First-principles data

1. orthorhombic MoWO5 [#38]: vdW-DF formation energy per atom -2.19 eV per atom
2. rock-salt TiN [Fm-3m], at 3 GPa: revPBE density of states within about 0.2 eV of the Fermi energy 0.428 states/eV per atom, average band velocity magnitude at E_F 6.975 10⁵ m/s, intraband plasma frequency ω_p (isotropic average) 7.636 eV, product of resistivity and electron mean free path, averaged over directions 6.068 10⁻¹⁶ Ω m² [measured: TiN (Fm-3m) at ambient pressure: plasma energy = 7 eV]